Computed values

HSE run on Cd1 Ge1 P1 Sb1 (I2₁2₁2₁, #24) finished: formation enthalpy = -0.04 eV per atom
PET-OMAD-S (machine-learned potential) run on ZnAlAsSe (R3m), -1% biaxial strain in the (0001) plane finished: cell volume per atom = 22.3 Å^3/atom